crystal	case	functional	remark	result
Si(111) surface with each topmost Si atom bonded to one H atom	etch step (*Si)3Si(NH2) + HF(g) → (*Si)2SiF(NH2) + *SiH (HF breaking the Si-Si back bond), 1.15 nm² supercell	transition-state theory on HSE06-D3(BJ)//r²SCAN+rVV10 with a ωB97M-V cluster correction	r2SCAN+rVV10 missed its lab check on barriers	log₁₀[r(1 Torr, 25 °C)/s⁻¹] for reaction from the gas phase (r per free site) -24.7; log₁₀[r(1 Torr, 250 °C)/s⁻¹] for reaction from the gas phase (r per free site) -13.1; log₁₀[r(1 Torr, 600 °C)/s⁻¹] for reaction from the gas phase (r per free site) -6.8; log10 of the forward rate constant (s⁻¹) at 25 °C, starting from the adsorbed reactant -21.8; log10 of the forward rate constant (s⁻¹) at 250 °C, starting from the adsorbed reactant -7.2; log10 of the forward rate constant (s⁻¹) at 600 °C, starting from the adsorbed reactant 0.7
α-cristobalite SiO$_2$(101) with single silanols (one OH per surface Si) at 4.9 per nm²	reaction O-SiH3* + H2O2 → O-SiH2(OH)* + H2O (oxidant's insertion; following O-H* + SiH3(NiPr2) → O-SiH3* + HNiPr2; the grafted Si is bonded to one O of the surface), surface cell area 1.63 nm²	transition-state theory on RPBE//r²SCAN+rVV10	not checked against measurements	log10 of the gas-surface reaction rate in s⁻¹ per free site at a reactant gas pressure of 1 Torr and 100 °C -5.9; log10 of the gas-surface reaction rate in s⁻¹ per free site at a reactant gas pressure of 1 Torr and 200 °C -4.6; log10 of the gas-surface reaction rate in s⁻¹ per free site at a reactant gas pressure of 1 Torr and 300 °C -3.7; log10 of the gas-surface reaction rate in s⁻¹ per free site at a reactant gas pressure of 1 Torr and 400 °C -3.1; log10[k(100 °C)/s⁻¹], starting from an intermediate -11.1; log10[k(200 °C)/s⁻¹], starting from an intermediate -6.4